When L10 AuCu (P4/mmm) is calculated with rev-vdW-DF2 (remark: doubtful), the mean Fermi velocity is 9.451 10⁵ m/s.
We ran PBE on L10 NiCu ((100) plane strained biaxially by +4.5%, remaining dimensions unchanged) and found that its mean Fermi velocity is 2.540 10⁵ m/s and its energy relative to the unstrained cell is 45.49 meV/atom.
We ran LAK on Cd2Bi (P6/mmm) and found that its mean Fermi velocity is 9.508 10⁵ m/s.
When AuIn (Pm-3m) is calculated with PBE (remark: doubtful), the mean Fermi velocity is 10.05 10⁵ m/s.
When AgNiPCl (R3m) (on the lattice of AgNiPBr) is calculated with PBEsol, the mean Fermi velocity is 2.249 10⁵ m/s.
We ran RPBE on Ag2CuSn (P-6m2) (keeping the Pd2CuSn lattice) (remark: doubtful) and found that its mean Fermi velocity is 9.434 10⁵ m/s.
When zirconium(III) nitride (P63/mmc) is calculated with PBEsol (remark: doubtful), the mean Fermi velocity is 4.744 10⁵ m/s.
When AuInSe2 (P3m1) is calculated with r²SCAN (remark: doubtful), the mean Fermi velocity is 3.666 10⁵ m/s.
When CeS (Fm-3m) is calculated with WC, the mean Fermi velocity is 1.458 10⁵ m/s.
We ran r2SCAN+rVV10 on TiNbCSn (P3m1) (pressure: 0.5 GPa) and found that its mean Fermi velocity is 2.781 10⁵ m/s.
We ran LDA on AgSn (P3m1) and found that its mean Fermi velocity is 10.81 10⁵ m/s.
We ran PBE on CdSe (Fm-3m) and found that its mean Fermi velocity is 4.233 10⁵ m/s.
When Ti2MnCo (P4/mmm) is calculated with LDA, the mean Fermi velocity is 2.767 10⁵ m/s and the largest spin moment on one atom is 0.000 μB.
When CoSe (P63/mmc) (+1.5% uniaxial strain along [0001], other dimensions held) is calculated with PBEsol (remark: doubtful), the mean Fermi velocity is 3.122 10⁵ m/s.
We ran AM05 on ordered In0.5Ga0.5Sb (Cm) (remark: doubtful) and found that its mean Fermi velocity is 9.175 10⁵ m/s.
When W2MnFe (P4/mmm) (on the lattice of V2MnFe) is calculated with LDA (remark: doubtful), the mean Fermi velocity is 2.783 10⁵ m/s.
When PtHg2 (P4/mmm) (ε_[110] = +3%, uniaxial) is calculated with WC (remark: doubtful), the mean Fermi velocity is 9.068 10⁵ m/s.
We ran r²SCAN on Ag2AuSn (P3m1) and found that its mean Fermi velocity is 10.58 10⁵ m/s.
When L12 Pd3Au ((110) plane strained biaxially by -1%) is calculated with PBEsol (remark: doubtful), the mean Fermi velocity is 2.581 10⁵ m/s.
When vanadium diphosphide (P6/mmm) is calculated with PBE (remark: doubtful), the mean Fermi velocity is 4.472 10⁵ m/s.
When LiMgPtSn (F-43m) is calculated with WC (remark: doubtful), the mean Fermi velocity is 9.688 10⁵ m/s.
When Ir3In (Pm-3m) is calculated with AM05 (remark: doubtful), the mean Fermi velocity is 3.293 10⁵ m/s.
When Al2Pb (Fm-3m) is calculated with LDA, the mean Fermi velocity is 9.026 10⁵ m/s.
When L12 LaPb3 is calculated with rSCAN (remark: doubtful), the mean Fermi velocity is 5.340 10⁵ m/s.
We ran optB88-vdW on CaCdSn2 (P4/mmm) (remark: doubtful) and found that its mean Fermi velocity is 7.051 10⁵ m/s.
When NiBNP (P-6m2) ((0001) plane strained biaxially by +2.4%) is calculated with PBE (remark: doubtful), the mean Fermi velocity is 2.687 10⁵ m/s.
We ran PBEsol on ZrS2 (Fm-3m) and found that its mean Fermi velocity is 3.407 10⁵ m/s, its elastic constant C11 is 209.7 GPa, its elastic constant C12 is 62.87 GPa and its elastic constant C44 is -10.06 GPa.
When L12 Au3Ni is calculated with PBEsol, the mean Fermi velocity is 4.967 10⁵ m/s, the shear modulus (Hill average) is 29.49 GPa, the Young's modulus (Hill average) is 83.98 GPa, the elastic constant C11 is 206.0 GPa, the elastic constant C12 is 172.3 GPa and the elastic constant C44 is 42.87 GPa.
We ran LDA on InAlNSb (R3m) ((0001) plane strained biaxially by +2%, remaining dimensions unchanged) (remark: doubtful) and found that its mean Fermi velocity is 3.943 10⁵ m/s and its energy relative to the unstrained cell is 7.636 meV/atom.
We ran PBEsol on dhcp aluminium (remark: doubtful) and found that its mean Fermi velocity is 13.01 10⁵ m/s.
We ran LDA on α′-Ag3In (Pm-3m) and found that its mean Fermi velocity is 12.54 10⁵ m/s.
We ran WC on CdSb (P4/mmm) (remark: doubtful) and found that its mean Fermi velocity is 10.06 10⁵ m/s.